Calculated properties

Task: estimate the DFT-LDA result for monoclinic C$_{10}$H$_4$Cl$_2$N$_4$Se$_4$ (P2$_1$/c).
Answer: theoretical energy gap 1.35 eV

Q: What does MACE-MPA-0 (machine-learned potential) give for orthorhombic Fe-Hg compound Fe$_5$Hg (Cmmm)?
A: The G$_{VRH}$ is 61.02 GPa, the VRH Young's modulus is 162.6 GPa, the VRH Poisson's ratio is 0.332, the longitudinal wave velocity of the polycrystalline aggregate is 4.945 km/s, the transverse elastic wave velocity in the polycrystal is 2.480 km/s and the Debye temperature from elastic constants is 348.8 K.

Task: estimate the MACE-MPA-0 (machine-learned potential) result for rhombohedral LuAlB$_2$O$_6$ (R$\bar{3}$) (under biaxial strain of +0.8% in the (0001) plane).
Answer: strain energy 1.668 meV/atom and average in-plane stress (tensile positive) 3.472 GPa

Task: estimate the r2SCAN-L result for tetragonal Sc-Ag-Cd compound Sc$_5$Ag$_4$Cd (P4/mmm).
Answer: volume 20.5 Å³ per atom

Task: estimate the DFT (PBEsol) result for chalcopyrite silver gallium sulfide ((100) in-plane biaxial strain of +3.6%, no out-of-plane cell relaxation).
Answer: electron band mass 0.12 mₑ

Task: estimate the TM result for orthorhombic CsCrS$_2$ (cesium chromium sulfide) (Immm) (spin-unpolarized) (remark: doubtful: it includes the strain energy of another functional's geometry).
Answer: ΔE vs. ferromagnetic start -159.8 meV per Cr atom

Task: estimate the DFT (r2SCAN) result for Fr2CuCl5 (P4/mmm).
Answer: total magnetic moment per atom 0.15 μ_B/atom

Task: estimate the AK13 result for tetragonal B$_7$NAs$_6$ (I$\bar{4}$m2) (remark: doubtful).
Answer: average electronic part of the relative permittivity 8.974 and zero-frequency electronic refractive index (directional average) 2.996

Q: What does PET-MAD-S 1.6 (machine-learned potential) give for monoclinic TaNb$_3$AsP$_3$ (Cm)?
A: The bulk modulus B$_0$ is 166 GPa.

Task: estimate the HSE12s result for A7 P (R-3m) (-3% biaxial strain in the (0001) plane, other dimensions held).
Answer: N(E) within ~0.2 eV of E$_F$ 0.168 states/eV per atom and Fermi velocity averaged over the Fermi surface 7.974 10⁵ m/s

Q: What does DFT (r2SCAN) give for TiSe (Pnma) (+1.6% uniaxial strain along [001])?
A: The theoretical energy gap is 0.00 eV.

Q: What does EV93 give for triclinic C$_{16}$H$_{11}$IO (P1) (2 GPa)?
A: The theoretical minimum direct band gap is 1.914 eV.